Simulation summary

InGaZnO4 in the amorphous state, O atom (bonded to 1 In, 1 Ga and 2 Zn; 3.00 Å from the defect) at an O vacancy (charge 0; the missing O was bonded to 1 In, 2 Ga and 1 Zn; nearest metals In at 1.6 Å, Zn at 2.0 Å, Ga at 2.3 Å, Ga at 2.5 Å and Ga at 2.8 Å) by LAK on r2SCAN geometries (remark: such values missed their lab check; a learned potential made the glass) -> quadrupole coupling C_Q of ¹⁷O 2.48 MHz